Calculated properties

Formula & System & Method & Remark & Result \\
\hline
*CH₃CHCH → *CH₃CCH + *H on NbSi₂(101̄2) (Si-terminated) & - & RPBE//rev-vdW-DF2 & not checked against measurements & ΔE of reaction with adsorbates at infinite separation -0.01 eV \\
amorphous InGaZnO4 (cooled at 270 K/ps) & O atom (bonded to 2 In and 1 Ga at 1.90 to 2.42 Å), defect-free, quenched sample 3 & r2SCAN with semicore states & such values missed their lab check; a learned potential made the glass; the sign means little, as η is near 1 & oxygen-17 quadrupolar coupling C_Q -3.93 MHz \\